Computed values

marcasite-type osmium dinitride | RPA@r2SCAN | ΔH<sub>f</sub>: 0.62 eV atom⁻¹
WNi<sub>4</sub> (Immm) | r2SCAN+rVV10 (remark: doubtful: it includes the strain energy of another functional's geometry) | ΔH<sub>f</sub>: 0.05 eV atom⁻¹
CrMoB (P4/mbm), 1 + 1 superlattice | DFT (PBEsol) | ΔH<sub>f</sub>: -0.37 eV atom⁻¹
Na2RhSbSe4 (P2/m), 1 + 1 superlattice | DFT-LDA (remark: doubtful: it includes the strain energy of another functional's geometry) | ΔH<sub>f</sub>: -0.58 eV atom⁻¹
IrAl<sub>5</sub> (P4/mmm) | PET-MAD-S 1.6 (machine-learned potential) | ΔH<sub>f</sub>: -0.32 eV atom⁻¹
CaPtSi (P4/nmm) | DFT (PBEsol) | ΔH<sub>f</sub>: -0.82 eV atom⁻¹
MnCrB<sub>4</sub> (P6/mmm), periodic 2/2 multilayer | RPA@PBEsol (remark: doubtful: it includes the strain energy of another functional's geometry) | ΔH<sub>f</sub>: -0.28 eV atom⁻¹
Pb₃Sn₃SeSTe₄ (Pm, monoclinic), superlattice with 1/1 periodicity | PET-OMat-S (machine-learned potential) | ΔH<sub>f</sub>: -0.39 eV atom⁻¹
CrB-type YGe (Cmcm) | optB88-vdW | ΔH<sub>f</sub>: -0.89 eV atom⁻¹
HfCu (P4/nmm) | PET-OMAD-S (machine-learned potential) | ΔH<sub>f</sub>: -0.17 eV atom⁻¹
BaSrNi<sub>2</sub>Zn<sub>2</sub>Si<sub>2</sub>Ge<sub>2</sub> (P2), periodic 2/2 multilayer | r2SCAN meta-GGA | ΔH<sub>f</sub>: -0.39 eV atom⁻¹
Ni2Pd3Au (Cmmm) | r2SCAN meta-GGA (remark: doubtful: it includes the strain energy of another functional's geometry) | ΔH<sub>f</sub>: 0.03 eV atom⁻¹
V<sub>2</sub>Ru<sub>2</sub>CoNiPt<sub>2</sub> (Pmmm), periodic 2/2 multilayer | DFT (PBEsol) | ΔH<sub>f</sub>: -0.32 eV atom⁻¹
In<sub>4</sub>SbAs<sub>2</sub>P (Cm), periodic 1/1 multilayer | r2SCAN meta-GGA | ΔH<sub>f</sub>: -0.31 eV atom⁻¹
VMoWSi3C6 (P3m1), 2 + 2 superlattice | DFT-LDA (remark: doubtful: it includes the strain energy of another functional's geometry) | ΔH<sub>f</sub>: 0.21 eV atom⁻¹
YGa<sub>2</sub>Sb (P4/mmm) | DFT (PBEsol) | ΔH<sub>f</sub>: -0.55 eV atom⁻¹